Calculated properties

| Crystal | System | Method | Remark | Energy relative to the wurtzite-type (B4) structure [meV per formula unit] |
|---|---|---|---|---|
| zinc blende Al0.67Sc0.33N with Zn on 2.08% of the cation sites and Ti on 2.08% of the cation sites | stress-free, one quasi-random Al30Sc16TiZnN48 cell | r2SCAN | not checked against measurements | 107.2 |
| layered hexagonal (held flat) AlN with Be on 4.17% of the cation sites and Zr on 4.17% of the cation sites | stress-free, one quasi-random Al44Be2Zr2N48 cell | r²SCAN+rVV10 | not checked against measurements | 201.7 |
| cubic rocksalt (B1) AlN with magnesium and hafnium substituting 25% and 25% of the cations, respectively | 0 GPa, Al24Mg12Hf12N48 quasirandom supercell, single configuration | r²SCAN+rVV10 | this method missed its lab check | -106.2 |